Simulation summary

the O-doped asymmetric (10 -6 -4 1)/(8 -6 -2 -9) grain boundary (70°) in hcp Ru (lowest arrangement found, 1.99 solute atoms per nm²) was studied in LAK + Landauer transport (remark: the same calculation in r2SCAN missed its lab check on pure metals' clean boundaries; the solute changed the boundary's structure), where its excess specific resistance relative to the clean boundary equals 0.037 fΩ m², its area-specific resistance equals 0.802 fΩ m², its electron reflection coefficient R (mean), (10 -6 -4 1) side incidence equals 53.1 %, its electron reflection coefficient R (mean), (8 -6 -2 -9) side incidence equals 58.7 % and its Landauer G/A equals 0.6970 ×10¹⁵ S/m².
Within PBEsol + Landauer transport, C at the Σ9 (221)[1-10] symmetric tilt grain boundary in fcc Cu (interstitial, 1.3 solute atoms per nm²) (remark: the same calculation in r2SCAN missed its lab check on pure metals' clean boundaries) is found to have an excess specific resistance relative to the clean boundary of 0.071 fΩ m², an area-specific resistance of 0.317 fΩ m², a mean electron reflectivity of 26.5 % and a Landauer G/A of 0.8373 ×10¹⁵ S/m².
Within r2SCAN + Landauer transport, the Σ3 (111) symmetric tilt grain boundary about the [1-10] axis in CsCl-type RuAl, with S substituting for Ru (solute concentration per unit boundary area: 6.49 nm⁻²) (remark: this method missed its lab check on pure metals' clean boundaries; the solute changed the boundary's structure; the functionals differ widely on the added resistance; may not be converged) is found to have an excess specific resistance relative to the clean boundary of -0.050 fΩ m², an area-specific resistance of 1.46 fΩ m², a mean electron reflectivity of 66.9 % and a Landauer G/A of 0.4590 ×10¹⁵ S/m².
Within LAK + Landauer transport, Cu at the Σ7(321)[-111] symmetric tilt GB in bcc Mo (substituted for Mo, areal solute concentration 2.69 atoms/nm²) (remark: the same calculation in r2SCAN missed its lab check on pure metals' clean boundaries; may not be converged) is found to have an excess specific resistance relative to the clean boundary of 0.211 fΩ m², an area-specific resistance of 1.01 fΩ m², a mean electron reflectivity of 53.7 % and a Landauer G/A of 0.5302 ×10¹⁵ S/m².